Calculated properties

Calculations on randomly distributed substitutional Al on Si sites in NiSi (Pnma) (3.1 per 100 lattice sites, or 6% of the Si sites, atoms at rest, averaged over directions) with PBEsol + Kubo-Greenwood (remark: the extrapolation to zero broadening is over 20% unsure) yield a residual electrical resistivity of 6.8 μΩ cm and a ratio of residual resistivity ρ0 to defect content of 2.2 μΩ cm per % of sites.
Calculations on a surface Co atom (bonded to 9 Co, and to Cl of the adsorbate; level with the adsorbate-free surface's top heavy atom; one of 9 alike) beside the adsorbed product of the step MoCl3* → MoCl2* + Cl* (earlier: MoCl5 dissociates at its bond to Cl, then the fragment gives Cl to the face) on bare (0001)-oriented cobalt surface (coverage 1.19 per nm²) with r2SCAN ΔSCF on r2SCAN+rVV10 geometries (remark: its lab check passed, but had no case like this; its calibration, in a metal, may not carry over; the product may have lower forms; about the mean of a spin-split line) yield a Co 2p3/2 BE (vs. EF, one-point calibration to experiment) of 778.23 eV.
Calculations on Ca on Zr's site next to Ti on Zr's site in monoclinic ZrO2 (P21/c) (charge -1, spin 1/2, about C1 symmetry, nucleus: Ti with 6 O at 1.84 to 2.15 Å, part of the defect, 2.83 Å from the atom with the most spin) with PBEsol on HSE06 geometries (remark: this charge is never the stable one) yield a net unpaired spin inside the atomic Voronoi polyhedron of -0.015 electrons.
With r2SCAN ΔSCF, we obtain for Y_In in InP (charge 0, atom: P with 3 In at 2.55 Å and 1 Y at 2.68 Å, 2.7 Å from the defect) (remark: such values missed their lab check, which had only other elements; one k-point can split like atoms by about 0.3 eV) a P 2p core-level shift relative to the perfect crystal of -0.33 eV, an initial-state contribution to the P 2p core-level shift relative to the perfect crystal of -0.45 eV and a final-state term of the P 2p CLS (referenced to the defect-free bulk) of 0.12 eV.
With r2SCAN+rVV10, we obtain for the reaction Si-O + CH3OH → Si-OCH3 + H-O of one molecule with one Si-O bond in amorphous organosilicate dielectric (SiCOH) averaging 0.33 methyl groups per silicon atom (simulated as Si30C10O55H30) (at one 1.6 Å bond picked as typical, with the attacked Si bonded to 4 O, and the leaving O to 2 Si at an angle of 147° to the bond, before the molecule comes) (remark: the glass is a bond-switching model) a Bader effective charge of the Si being attacked of 3.27 e and a net Bader charge on the departing O of -1.64 e.
With rev-vdW-DF2, we obtain for the reaction CH3N(CH3)CH2C(CH3)O* → CH3CCH2N(CH3)CH3* + O* on Al-terminated Ni2Al3(10-11) (remark: this method missed its lab check; the barrier may be far too high, as the path may not begin at the reactant's lowest pose) a reaction barrier measured from the adsorbed reactant of 0.95 eV and an apparent activation barrier, referenced to the gas-phase reactant of -2.22 eV.
With TASK, we obtain for As on Ga's site with added H near the interface of Al2O3 on As-terminated In0.5Ga0.5As(001) (5.5 Å into the In0.5Ga0.5As from interface 1, the upper As-terminated (001) face of In0.5Ga0.5As against Al2O3) (remark: one site in one model; a metastable level in HSE06; the passivant doesn't stay bonded at the defect; the same calculation in HSE06 missed its lab check) a trap energy ET − EV for the +1/0 transition, with respect to the In0.5Ga0.5As valence band of 0.64 eV.
With PBEsol, we obtain for tetragonal (P42/nmc) Hf0.25Zr0.75O2 with Ga on 6.25% of the cation sites and compensating vacancies on 1.56% of the O sites (stress-free, one quasi-random Zr23Hf7Ga2O63 cell) (remark: not checked against measurements) a one third of the trace of the optical dielectric tensor of 5.41.
With r2SCAN, we obtain for a Zn atom (neighbours O at 1.97, 2.03, 2.03, 2.12 and 2.31 Å; nearest metal Zn at 2.99 Å; 2.79 Å from the defect) at an O vacancy (charge +2; the missing O was bonded to 4 In; nearest metals In at 2.3 Å, In at 2.4 Å, In at 2.4 Å, Zn at 2.8 Å and In at 3.3 Å) in amorphous InGaZnO_x (In/Ga/Zn molar ratio 1/1/2) (remark: not checked against measurements; a learned potential made the glass; includes a lasting rearrangement of the glass; without the cell's charged background, about 0.2 eV higher per unit of positive charge; with the core hole its sign may differ) a Zn 1s binding energy shift in the initial-state approximation, relative to the Zn mean in the pristine film of 0.24 eV and an initial-state Zn 1s core-level shift (CLS) from the same atom's binding energy in the pristine structure of -0.39 eV.
With PBEsol, we obtain for an uncharged 180° domain wall in an SnS-type monolayer of Ge2SSe (Ge and S above, Ge and Se below) (started on a row with a lower metal, two walls per 6 cells) (remark: not checked against measurements; the wall may be at a saddle, and functionals differ widely) a σDW (negative if stripe domains are more stable) of 43.23 meV/Å and a ratio of the peak polar displacement between domain walls to that of the monodomain layer of 0.84.
Calculations on Sb on Zn's site in wurtzite ZnO (P63mc) (charge +2, 1 unpaired electron) with r2SCAN + T-matrix (remark: not checked against measurements; the defect's scattering is probably a little low; a charged defect's resonance can depend on the cell's size; leaves out scattering by the defect's spin or reorientation) yield a lowest resonance frequency of phonon scattering from scattering phase shifts, sharp and broad resonances alike of 1.2 THz.
Calculations on gaseous Al(NH2)3 (name: triamidoaluminium) with binary-encounter-Bethe (BEB) theory on Hartree-Fock orbitals with an ωB97M-V threshold (remark: this method missed its lab check) yield a peak electron-impact TICS of 10.8 Å².
Calculations on the Lu_Hf–Ti_Hf pair in monoclinic HfO2 (P2_1/c) (in its lowest form at each charge) with HSE06 (remark: the supercell may bias an open shell's anisotropy; not checked against measurements) yield a CTL (+1/0) referenced to the valence band edge, cell volume changed hydrostatically by -1.5% of 0.337 eV, a CTL (+1/0) referenced to the valence band edge, cell volume changed hydrostatically by +1.5% of 0.350 eV, a (+1/0) charge transition level above the VBM at -2% biaxial strain in the (001) plane of 0.326 eV, a (+1/0) charge transition level above the VBM at +2% biaxial strain in the (001) plane of 0.394 eV, a CTL (+1/0) referenced to the valence band edge at -1% strain, uniaxial loading along [100] of 0.340 eV and a CTL (+1/0) referenced to the valence band edge at +1% strain, uniaxial loading along [100] of 0.335 eV.
With r2SCAN molecular dynamics, we obtain for the B PKA in BN (hexagonal BN structure, bonded to 3 N, 192-atom cell at 0 K, at r2SCAN+rVV10's lattice, kicked about 3° off [0001], 88° from pointing at a bonded neighbour, on a line that passes 0.2 Å from the N atom 3.2 Å ahead, one trajectory after a recoil of 39.1 eV) a recoil atom displacement after 2.13 fs of 0.56 Å, a recoil atom displacement after 2.99 fs of 0.77 Å, a recoil atom displacement after 4.76 fs of 1.20 Å, a recoil atom displacement after 7.14 fs of 1.73 Å, a recoil atom displacement after 10.31 fs of 2.31 Å and a recoil atom displacement after 15.24 fs of 2.37 Å.
Calculations on one H2O molecule in vitreous GeSe (at one cell's bottleneck, centred 1.66 Å from the nearest atom of the undisturbed glass, closest contact H to Se 2.19 Å) with transition-state theory on r2SCAN+rVV10 (remark: not checked against measurements; a learned potential made the glass; may hold only below about 10^4 Pa; a lower path may be missing; uncertain by an order of magnitude or more; a real film may be far more permeable) yield a log10 permeability coefficient (mol m⁻¹ s⁻¹ Pa⁻¹) for that cell at 25 °C, dilute gas of -29.6.
Calculations on Mn at the Σ17 (530)[001] symmetric tilt grain boundary in bcc Mo (substituting for Mo, 1.15 solute atoms per nm²) with PBEsol + Landauer transport (remark: the same calculation in r2SCAN missed its lab check on pure metals' clean boundaries; what a magnetic solute adds depends strongly on the functional; the functionals differ on the solute's moment; may not be converged) yield a specific resistance of the spin-up channel of 1.57 fΩ m² and a spin-down specific resistance of 1.54 fΩ m².
With PBEsol (partly with r2SCAN force constants) + T-matrix, we obtain for O_i in GaN (charge -2) (remark: not checked against measurements; the defect's scattering is probably a little low; a charged defect's resonance can depend on the cell's size) a lowest resonance frequency of phonon scattering from scattering phase shifts, sharp and broad resonances alike of 3.6 THz.
With RPBE//rev-vdW-DF2, we obtain for the reaction Rh(CH2CHCHCH2)(Cp)* → Rh(CH2CHCHCH2)* + (Cp)* on Rh(100) (remark: this method puts whole depositions too far uphill; an adsorbate's ring lies on the surface, and has nearly left its metal) a reaction energy at infinite separation of the adsorbed species of -1.05 eV.
With r2SCAN on HSE06 geometries, we obtain for Al on Zr's site next to W on Hf's site in HfZrO4 (Pc) (polar orthorhombic phase, Hf and Zr in alternate (001) planes, charge +2, spin 1/2, about C1 symmetry, nucleus: Zr with 7 O at 2.05 to 2.53 Å, 2.53 Å from the atom with the most spin) (remark: the isotropic part is numerically unsure by about 3 MHz; the isotropic part lacks core polarization; in a test radical the isotropic part was over 25% off the all-electron value) an isotropic hyperfine parameter a for zirconium-91 of 4.22 MHz.
Calculations on MoCl5 adsorbed on the bare (110) facet of Ta (coverage 0.81 per nm², intact) with rev-vdW-DF2 (remark: the same calculation in r2SCAN+rVV10 missed its lab check; at best metastable, as a reacted form is lower in r2SCAN+rVV10) yield an electronic adsorption energy ΔE_ads, exothermic negative of -7.80 eV.
With rev-vdW-DF2 on r2SCAN+rVV10 geometries, we obtain for one He atom in vitreous Sc2O3 (at one cell's bottleneck, in a ring of 3 Sc and 3 O atoms, centred 1.82 Å from the nearest atom of the undisturbed glass, closest contact He to O 2.01 Å) (remark: not checked against measurements; a learned potential made the glass) an energy barrier for permeation from the gas phase to the highest saddle point on the most favourable path through the glass of 1.72 eV and an energy barrier for diffusion along the easiest path through the glass (highest point minus lowest-energy site) of 1.04 eV.
With rev-vdW-DF2, we obtain for CH3O on ruthenium(10-15) with a chd precoverage of 1.2 per nm² (1.69 nm² cell, chd: 1,3-cyclohexadiene) (remark: this method missed its lab check on clean surfaces) a formation energy referenced to gas-phase CH4, H2O and H2 of 0.10 eV.
Calculations on cleavage through a sheet of As on Cu sites in the (100) plane of Cu (Fm-3m) (3.92 As per nm² or 1 per 4 primitive cells of the plane, neutral cell, cut between atomic planes 1.79 Å apart) with r2SCAN yield a cleavage stress σ at an opening of 2.2 Å (unrelaxed) of 3.86 GPa.
Calculations on gaseous ZrH (name: zirconium monohydride) with ωB97M-V//ωB97X-D3(BJ) (remark: a ground state's spin is unsure) yield an adiabatic electron affinity of 0.76 eV.
With PBE0-D3(BJ)/SMD//B3LYP-D4, we obtain for the aqueous cleavage of the Si-O bond of Si(OSiH3)F2-OSiH3 (a cluster model of SiO2) by OH⁻ (no further explicit waters, etchant at 1 mol/L, associative path) (remark: this method missed its lab check; the change with temperature is unreliable; with so few waters the barrier may be far off) a log10 of the Eyring rate constant per bond (s⁻¹) at 80 °C and 1 M etchant of 2.8.
With HSE06, we obtain for an N vacancy plus O close to the interface between Si3N4 and a polar face of Al0.25Ga0.75N (1.4 Å into the Al0.25Ga0.75N from interface 1, the metal face, (0001), of Al0.25Ga0.75N against Si3N4) (remark: one site in one model) a net magnetic moment (spin only) in charge state +1 of 0.00 μ_B, a nearest-neighbor distance of the O atom, to Ga, charge state +1 of 1.976 Å and an IAO charge of the O atom, charge state +1 of -0.71 e.
With RPBE on rescaled PBEsol geometries, we obtain for the (335) surface plane of NTi (Fm-3m) (unreconstructed, vicinal to Ti-ended (111), lowest-energy edge termination in PBEsol at midway chemical potentials, whose least coordinated atom is N with 3 neighbours, with 1.3 more N atoms per period than the crystal and its terraces would have) (remark: not checked against measurements) a vacuum work function of 4.1 eV. When NTi (Fm-3m) is measured, the work function is 4.7 eV.
With HSE06, we obtain for O_i point defect near the interface of a-ZrO2 on a-Al2O3 (2.7 Å into the amorphous ZrO2 from interface 1, bonded to 1 Al + 1 O at charge +2, bonded to 3 Al at charge -2) (remark: one site in one model; its depth differs with its charge) a net magnetic moment (spin only) in charge state -2 of 0.00 μ_B, a nearest-neighbor distance of the O atom, to Al, charge state -2 of 1.751 Å and an IAO charge of the O atom, charge state -2 of -0.93 e.
Calculations on In on Si's site next to Pt on Si's site in diamond cubic Si (Fd-3m) (charge 0, spin 1/2, about Cs symmetry, nucleus: Si with 4 Si at 2.34 to 2.36 Å, 6.13 Å from the atom with the most spin, mean of 2 alike) with DD-PBE0 on HSE06 geometries yield a net unpaired spin inside the atomic Voronoi polyhedron of 0.036 electrons.
With rev-vdW-DF2, we obtain for Pt(CH3)(cod) adsorbed on Pt(111) (cod: 1,5-cyclooctadiene) (remark: this method missed its lab check) an E_form (ref. Pt(s), CH4(g), H2(g)) of 7.03 eV.
With CCSD(T)//ωB97X-D3(BJ), we obtain for the gas-phase dissociation Ge(allyl)2 → Ge(allyl) + allyl (remark: not checked against measurements) an energy required to break the bond at T = 0 K of 2.11 eV.
With rev-vdW-DF2, we obtain for a bilayer of H-MoSeTe (Se-Mo-Te from the bottom) on H-MoSeTe (Te-Mo-Se from the bottom) sliding from AbA BcB to AbA CaC stacking (sites lettered from the bottom, anions in capitals) (remark: not checked against measurements; sensitive to the choice of valence shells) a shear domain wall energy γDW from the Frenkel-Kontorova model of 0.946 eV/nm, a Frenkel-Kontorova tensile soliton energy of 1.506 eV/nm and a tensile soliton width (Frenkel-Kontorova model) of 5.44 nm.